DFT results

At the WC level, Lu3Sc5Te (space group P-62m) (remark: doubtful: it includes the strain energy of another functional's geometry) shows a formation energy referenced to the P$\bar{6}$2m phases of Lu$_{8}$Te and Sc$_{8}$Te of 0.264 meV atom⁻¹.